Relaxed structures from a DFT study of an ordered monolayer of the phosphonic acid C2H7O3P (R-PO(OH)2 → RPO3H* + H*, R = ethyl, H* on a surface anion) on bare monoclinic ZrO2(-111)

They can include metastable forms, forms that only their symmetry keeps from distorting, and reference structures, such as a clean host or a free molecule. Many lattices were held, and may come from another functional. Learned potentials proposed many of the starting structures, and made any amorphous part.

A slab (2 C, 7 H, 27 O, 1 P and 12 Zr atoms), relaxed in rev-vdW-DF2 with the first 12 atoms held:
49
Lattice="6.3199 3.705 0 -5.6504 3.705 0 0 0 36" pbc="T T F"
O -3.968 3.232 1
O 5.032 4.147 1.446
O -1.214 4.237 1.537
Zr -2.443 2.347 1.899
O 2.582 4.364 1.926
O 1.8 2.027 2.142
Zr 3.832 2.599 2.155
Zr 0.589 0.353 2.428
Zr 0.657 3.833 2.431
O 0.226 5.848 2.948
O -0.562 2.257 3.149
O -3.377 3.098 3.498
O 3.754 2.944 4.138
O 1.04 3.891 4.527
O 0.258 0.316 4.751
Zr -0.114 5.779 5.078
Zr -0.265 2.302 5.33
O -1.39 4.165 5.292
O -2.227 1.724 5.537
Zr -3.359 3.541 5.51
Zr 2.816 3.863 5.775
O 1.823 1.861 6.12
O 1.654 5.679 6.293
O 4.546 3.004 6.63
O -0.286 2.645 7.415
O -3.021 3.495 7.748
O 2.514 3.813 7.937
Zr 1.484 1.695 8.22
O 0.204 0.133 8.525
O -0.015 5.16 8.472
Zr 1.947 5.746 8.564
Zr 4.49 3.259 8.695
Zr -1.2 3.642 9.014
O -2.408 5.406 9.28
O -2.322 1.689 9.54
O 0.486 2.537 9.852
H 4.022 5.17 10.497
O 1.521 5.544 10.647
H 0.777 2.885 10.714
O 5.012 3.184 10.802
O -0.716 4.345 11.097
P 0.104 5.635 11.324
C 0.394 5.817 13.093
H 2.149 4.524 13.204
H 0.938 6.766 13.229
H 0.611 3.697 13.558
H -0.595 5.932 13.569
C 1.168 4.637 13.689
H 1.336 4.785 14.766
